Calculated properties

1. pristine p(2×2)-reconstructed Ge(100) with buckled dimers, surface Ge atom (bonded to 3 Ge, and to P of the adsorbate; 0.7 Å below the adsorbate-free surface's top heavy atom) beside intact adsorbed PH3, adsorbed at an areal density of 0.78/nm²: PBEsol ΔSCF on r2SCAN+rVV10 geometries (remark: its lab check passed, but had no case like this; a 3p hole stands in for the 3d one) BE(Ge 3d5/2) relative to E_vac of the surface prior to adsorption (single-line experimental calibration) 34.13 eV, Ge 3d5/2 relative binding energy (substrate line set to zero) 0.30 eV